Simulation summary

In2GaAlSe6, sheet, +6% biaxial strain in its plane by HSE06 hybrid DFT -> ionization potential 6.33 eV
hafnium diselenide (HfSe2), sheet by RPBE+SOC -> ionization potential 5.19 eV
BiScTe3, sheet by DFT-LDA (remark: doubtful) -> ionization potential 4.83 eV
Mo3S5Te, sheet, +0.5% biaxial strain in its plane by DFT (PBEsol) (remark: doubtful) -> ionization potential 5.30 eV
HfSSe, sheet by DFT-LDA -> ionization potential 6.06 eV
Pb4Te3Se, sheet by r2SCAN+rVV10 (remark: doubtful) -> ionization potential 4.79 eV
Bi2S3, sheet, on the lattice of Bi2Se3 by PBE+D3(BJ) -> ionization potential 6.48 eV
HfSnS2Se2, sheet, -2% uniaxial strain in its plane, at right angles to a shortest lattice vector by HSE06 hybrid DFT (remark: doubtful) -> ionization potential 6.57 eV
molybdenum disulfide (MoS2), sheet by MS2 -> ionization potential 6.10 eV
SnBiSbTe4, sheet, +3% uniaxial strain in its plane, at right angles to a shortest lattice vector, other dimensions held by DFT-LDA -> ionization potential 5.35 eV
Pt4Se3S3Te2, sheet by HSEsol (remark: doubtful) -> ionization potential 5.32 eV
YCl3, sheet by r2SCAN meta-GGA -> ionization potential 8.76 eV
tin(II) iodide (SnI2), sheet by vdW-DF-cx -> ionization potential 5.70 eV
tungsten diselenide (WSe2), sheet, constrained to the WS2 lattice by DFT (PBEsol) -> ionization potential 4.99 eV
WSSe, sheet, +3% uniaxial strain in its plane, at right angles to a shortest lattice vector by RPBE -> ionization potential 5.26 eV
thallium iodide (TlI), sheet, both in-plane lattice constants changed by +1.5% by PBE0@PBE -> ionization potential 6.27 eV
MnBr2, sheet by r2SCAN0 -> ionization potential 8.05 eV
InGaTe2, sheet by HSE06 hybrid DFT (remark: doubtful) -> ionization potential 5.80 eV
MoO3, sheet, +1% biaxial strain in its plane by TPSS -> ionization potential 8.59 eV
WMoSe4, sheet, constrained to the WMoS4 lattice by DFT (PBE) -> ionization potential 5.04 eV
SnGeO4, sheet, uniaxial strain εxx = -0.8%, x ∥ shortest lattice vector by DFT (PBE) -> ionization potential 8.40 eV
molybdenum ditelluride (MoTe2), sheet by PBE0@PBE -> ionization potential 5.37 eV
lead selenide (PbSe), sheet, constrained to the SnSe lattice by DFT (PBEsol) -> ionization potential 4.13 eV
SnZnSSe, sheet by LAK (remark: doubtful) -> ionization potential 4.89 eV